ZrGeO4 (zirconium orthogermanate) (P4/nbm) by r2SCAN => calculated minimum direct band gap 4.172 eV
CsCl-type RbI (Pm-3m) by GW (G₀W₀@LDA) => calculated minimum direct band gap 5.482 eV; vs observed: RbI (rock salt, Fm-3m): band gap 6.3 eV (mostly low-temperature values)